Compound, Space group, Case, Method, Remark, ¹³C isotropic hyperfine parameter a_iso [MHz], Dipolar ¹³C hyperfine coupling constant T (A∥ = a_iso + 2T) [MHz], Atomic spin population (Voronoi partitioning) [electrons]
C, Fd-3m, "N on C's site next to Sn on C's site, charge 0, spin 1/2, about Cs symmetry, nucleus: C with 3 C at 1.49 to 1.50 Å, with the most spin", PBEsol on HSE06 geometries, -, 126, 57.8, 0.487
4H-silicon carbide, -, "Al–Be defect pair (AlSi–BeSi), 4H polytype, charge -1, spin 1, on the hexagonal site of Si and the hexagonal site of Si, about C1 symmetry, nucleus: C with 3 Si at 1.85 to 1.87 Å and 1 Al at 2.01 Å, 5.46 Å from the atom with the most spin", DD-PBE0 on HSE06 geometries, the ground state is unsure, 6.32, 5.74, 0.111